1. Ca3LaGa2 [Pmc21]: r2SCAN meta-GGA E_f -0.42 eV per atom
2. Fe₂Co₃Ni [Cmmm]: r2SCAN meta-GGA local magnetic moment on Fe 3.00 Bohr magnetons, local magnetic moment on Ni 0.80 Bohr magnetons
3. HfWGa [Pmmn]: r2SCAN meta-GGA reflectance at 450 nm 52 %, reflectance at 550 nm 49 %, reflectance at 633 nm 50 %, reflectance at 650 nm 51 %
4. CaCu₄Sb₂ [R3̄m]: r2SCAN meta-GGA average volume of calcium atoms by Bader partitioning 14.5 Å^3, average volume of copper atoms by Bader partitioning 13.5 Å^3, average volume of antimony atoms by Bader partitioning 29.8 Å^3